First-principles data

* Y2Te3 in P2_1/m: HSE06 calculated direct band gap 1.38 eV, calculated band-gap energy (incl. SOC) 1.12 eV, calculated minimum vertical band gap in the presence of SOC 1.12 eV
* TiTcCoSn in F-43m: r²SCAN calculated E_g 0.1 eV
* layered antiperovskite Li7O2Br3 in I4/mmm: r²SCAN m_e* 0.48 mₑ
* HgTcF6 in C2/m: r2SCAN+rVV10 effective hole mass parallel to a 9.6 mₑ
* VMn5Ga2 in I4/mmm: r²SCAN absorption cross section per unit volume of a small sphere in water from 400 to 700 nm 15 μm²/μm³, absorption cross section per unit volume of a small sphere in water from 700 to 1350 nm 4.6 μm²/μm³
* K4ZnU3N8 in R-3m: r²SCAN 3p-projected electron count per K site in the occupied bands 6.0, mean energy of the filled potassium 3p states measured from the valence band edge -14.14 eV, 3d-projected electron count per Zn site in the occupied bands 10, mean energy of the filled zinc 3d states measured from the valence band edge -5.96 eV, 6d-projected electron count per U site in the occupied bands 2.0, mean energy of the filled uranium 6d states measured from the valence band edge -2.87 eV
* InSnF4 in P-1: r²SCAN m_e* 1.30 mₑ
* B2 TiOs in Pm-3m: r²SCAN R at λ = 450 nm 60 %, R at λ = 550 nm 63 %, R at λ = 633 nm 57 %, R at λ = 650 nm 56 %
* HgPdS2 in C2/c: r2SCAN+rVV10 shifted to the HSE06 gap principal refractive index at 589 nm (33° from a) 2.80, refractive index n_b at 589 nm 3.13, refractive index n for 589 nm light polarised at 49° to the c axis 3.24
* La3MoC3 in Cmcm: r²SCAN absorption cross section per unit volume of a small sphere in water from 400 to 700 nm 14 μm²/μm³, absorption cross section per unit volume of a small sphere in water from 700 to 1350 nm 5.4 μm²/μm³
* Ba3AgSbO6 in R-3c: r²SCAN elastic constant C11 150 GPa, elastic constant C12 73.7 GPa, elastic constant C13 54.4 GPa, elastic constant C33 188 GPa, elastic constant C44 29.5 GPa, elastic constant C14 -7.9 GPa
* Tl9GdTe6 in I4/m: r2SCAN+rVV10 Gd spin moment magnitude (with SOC) 7.00 Bohr magnetons, total spin magnetic moment with spin-orbit coupling 6.97 μB per formula unit
* K2ZrTiO5 in Cmc2_1: r2SCAN with spin–orbit coupling SOC-induced valence-band spin splitting 7 meV, conduction-band spin splitting Δ_c 6 meV
* Ti4AlCN2 in P6_3/mmc: r²SCAN mean imaginary part of the interband dielectric function from 800 to 2500 nm 38
* Rb3CeSm3S8 in R-3m: HSE06 (remark: 4f levels left out) calculated direct band gap 2.59 eV
* YPd2Ga2 in I4/mmm: r²SCAN elastic constant C11 112 GPa, elastic constant C12 111 GPa, elastic constant C13 115 GPa, elastic constant C33 126 GPa, elastic constant C44 28.8 GPa, elastic constant C66 16.2 GPa
* Na2AcOsO6 in P21/c: r²SCAN free-carrier plasma frequency 1.19 eV, rms electron group velocity at E_F 1.47 ×10⁵ m/s, ρ_0λ product 56.9 ×10⁻¹⁶ Ω m², smallest principal plasma frequency 1.09 eV, largest principal plasma frequency 1.28 eV, resistivity–mean free path product along the best axis 52.4 ×10⁻¹⁶ Ω m²
* Ti2RhPtGa2 in P-6m2: r²SCAN first-neighbor distance r(Pt–Ga) 2.52 angstrom, first-neighbor distance r(Rh–Ga) 2.52 angstrom, nearest-neighbour spacing d(Ti–Ti) 2.60 angstrom
* kesterite-type Cu2ZnSnSe4: HSE06 calculated E_g 0.8 eV [observed: band gap = 1.0 eV (direct)]
* Ti2Ga3Al in Cmmm: r²SCAN absorption cross section per unit volume of a small sphere in water from 400 to 700 nm 12 μm²/μm³, absorption cross section per unit volume of a small sphere in water from 700 to 1350 nm 5.3 μm²/μm³
* NbVF6 in P-1: r2SCAN+U mean Nb spin moment together with the spin it induces in its surroundings 1 Bohr magnetons, mean V spin moment together with the spin it induces in its surroundings 3 Bohr magnetons
* Sr2ScWO6 in R-3: r2SCAN+U m_e* 0.90 mₑ
* V2Ni3Ru3 in Pmmm: r²SCAN magnetization M 0.0 μB/atom
* Mg3Ag in Pmmn: r²SCAN density of states at the Fermi energy 0.31 per eV per atom